Simulation summary

HSE06 hybrid DFT predicts that N_O with added H near the a-Al$_2$O$_3$/a-In$_3$GaZn$_2$O$_8$ interface (distance from interface 1 into the amorphous In$_3$GaZn$_2$O$_8$: 2.4 Å) (remark: one site in one model; a metastable level; the glass itself may hold the carrier; includes a wider rearrangement of the stack; this method missed its lab check) has an ε(+3/+2) − E$_{VBM}$, a-In$_3$GaZn$_2$O$_8$ of 1.53 eV.
HSE06 hybrid DFT gives N on O's site with added H near the interface of amorphous HfO2 on amorphous In3GaZn2O8 (2.6 Å into the amorphous In3GaZn2O8 from interface 1) (remark: one site in one model; the glass itself may hold the carrier; the passivant doesn't stay bonded at the defect; a nearby site is lower; a lower state of another sort isn't counted; includes a wider rearrangement of the stack; this method missed its lab check) an ε(+5/0) − E$_{VBM}$, a-In$_3$GaZn$_2$O$_8$ of 1.58 eV.